Calculated properties

r²SCAN + spin-orbit coupling predicts that electrons as charge carriers in barium cerium oxide (Imma) (remark: The electrons are so heavy that they may hop rather than move in bands, which the calculation assumes) has a S (600 K, doping 1e+18 cm⁻³) of -977 uV/K, a S (600 K, doping 1e+19 cm⁻³) of -779 uV/K, a S (600 K, doping 1e+20 cm⁻³) of -581 uV/K and a S (600 K, doping 1e+21 cm⁻³) of -387 uV/K.
HSE06 + spin-orbit coupling predicts that hole carriers in cadmium(II) sulfide (R3m) has a S (600 K, doping 1e+18 cm⁻³) of 671 uV/K, a S (600 K, doping 1e+19 cm⁻³) of 474 uV/K, a S (600 K, doping 1e+20 cm⁻³) of 280 uV/K and a S (600 K, doping 1e+21 cm⁻³) of 112 uV/K.
r²SCAN + spin-orbit coupling gives electrons in CuTaF6 (R-3) (remark: The undoped crystal's own electrons and holes change the coefficient by 10 μV/K or more up to 10¹⁹ per cm³ at 900 K, and the second set's often at heavier doping and lower temperature too. Those values, of which some even have their sign reversed, hang on the gap, and on giving electrons and holes the same relaxation time. r2SCAN usually makes a gap too narrow. HSE06 gives these bands a gap of 2.69 eV; The electrons are so heavy that they may hop rather than move in bands, which the calculation assumes) a S (600 K, doping 1e+18 cm⁻³) of -873 uV/K, a S (600 K, doping 1e+19 cm⁻³) of -682 uV/K, a S (600 K, doping 1e+20 cm⁻³) of -483 uV/K and a S (600 K, doping 1e+21 cm⁻³) of -284 uV/K.
r²SCAN + spin-orbit coupling gives hole carriers in D022 vanadium trialuminide (remark: The undoped crystal's own electrons and holes change the coefficient by 10 μV/K or more up to 10²¹ per cm³ at 300 K, up to 10²¹ at 600 K and up to 10²¹ at 900 K, and the second set's often at heavier doping and lower temperature too. Those values hang on the overlap, and on giving electrons and holes the same relaxation time. HSE06 gives these bands no gap) a S (600 K, doping 1e+18 cm⁻³) of 3 uV/K, a S (600 K, doping 1e+19 cm⁻³) of 4 uV/K, a S (600 K, doping 1e+20 cm⁻³) of 10 uV/K and a S (600 K, doping 1e+21 cm⁻³) of 58 uV/K.
HSE06 + spin-orbit coupling gives holes in C12H12Br2CdN2O2 (P-1) (remark: The holes are so heavy that they may hop rather than move in bands, which the calculation assumes) a S (600 K, doping 1e+18 cm⁻³) of 757 uV/K, a S (600 K, doping 1e+19 cm⁻³) of 559 uV/K, a S (600 K, doping 1e+20 cm⁻³) of 360 uV/K and a S (600 K, doping 1e+21 cm⁻³) of 160 uV/K.
r²SCAN + spin-orbit coupling gives electrons as charge carriers in Ta3LaSr2O11 (Immm) a S (600 K, doping 1e+18 cm⁻³) of -700 uV/K, a S (600 K, doping 1e+19 cm⁻³) of -502 uV/K, a S (600 K, doping 1e+20 cm⁻³) of -307 uV/K and a S (600 K, doping 1e+21 cm⁻³) of -129 uV/K.
HSE06 + spin-orbit coupling predicts that electrons as charge carriers in Pt4ZrHf2Sb4 (I-42m) has a S (600 K, doping 1e+18 cm⁻³) of -622 uV/K, a S (600 K, doping 1e+19 cm⁻³) of -428 uV/K, a S (600 K, doping 1e+20 cm⁻³) of -257 uV/K and a S (600 K, doping 1e+21 cm⁻³) of -122 uV/K.
HSE06 + spin-orbit coupling gives electrons as charge carriers in Sn8Ba3Li4 (C2/m) a S (600 K, doping 1e+18 cm⁻³) of -53 uV/K, a S (600 K, doping 1e+19 cm⁻³) of -53 uV/K, a S (600 K, doping 1e+20 cm⁻³) of -54 uV/K and a S (600 K, doping 1e+21 cm⁻³) of -24 uV/K.
HSE06 gives electrons as charge carriers in SnCuSm (P6_3mc) a S (600 K, doping 1e+18 cm⁻³) of -22 uV/K, a S (600 K, doping 1e+19 cm⁻³) of -22 uV/K, a S (600 K, doping 1e+20 cm⁻³) of -24 uV/K and a S (600 K, doping 1e+21 cm⁻³) of -28 uV/K.
r²SCAN + spin-orbit coupling predicts that electrons as charge carriers in Ge3TeSe2 (P3m1) (remark: The undoped crystal's own electrons and holes change the coefficient by 10 μV/K or more up to 10¹⁸ per cm³ at 600 K and up to 10¹⁹ at 900 K, and the second set's often at heavier doping and lower temperature too. Those values hang on the gap, and on giving electrons and holes the same relaxation time. r2SCAN usually makes a gap too narrow. HSE06 gives these bands a gap of 0.55 eV) has a S (600 K, doping 1e+18 cm⁻³) of -324 uV/K, a S (600 K, doping 1e+19 cm⁻³) of -330 uV/K, a S (600 K, doping 1e+20 cm⁻³) of -159 uV/K and a S (600 K, doping 1e+21 cm⁻³) of -86 uV/K.
HSE06 + spin-orbit coupling gives electrons in MgHfN2 (I41/amd) a S (600 K, doping 1e+18 cm⁻³) of -452 uV/K, a S (600 K, doping 1e+19 cm⁻³) of -258 uV/K and a S (600 K, doping 1e+20 cm⁻³) of -96 uV/K.
HSE06 + spin-orbit coupling gives hole carriers in CaSnP2O8 (C2/m) a S (600 K, doping 1e+18 cm⁻³) of 745 uV/K, a S (600 K, doping 1e+19 cm⁻³) of 547 uV/K, a S (600 K, doping 1e+20 cm⁻³) of 349 uV/K and a S (600 K, doping 1e+21 cm⁻³) of 153 uV/K.